Computed values

Compound, Symmetry, Functional, "Electrons per atom (filled shells, Cl 3p)", "Band centre from the valence band top (filled shells, Cl 3p) [eV]"
TlGa3Cl8, C2/m, r²SCAN+rVV10, 5.4, -1.98